DFT results

transition-state theory on r²SCAN+rVV10 (no better than guessing on published processes) predicts that the initial uptake of MoF6 with no inhibitor on pristine Mo(110) against a methylated amorphous SiO2 model of SiOCH bearing 2.8 Si-CH3 and 1.4 OH groups per nm² (precursor at 10 Pa) (remark: this method missed its lab check on sticking probabilities; first steps on ideal surfaces, not a film's selectivity; one patch of a glass that a learned potential made; the slab may have a lower form; this approach missed its lab check on selectivity; uptake on Mo(110) may be too high) has a log10 of the uptake rate on Mo(110) over that on SiOCH (250 °C) of 7.3, a log10 of the uptake rate on Mo(110) over that on SiOCH (400 °C) of 6.7 and a log10 of the uptake rate on Mo(110) over that on SiOCH (550 °C) of 6.2.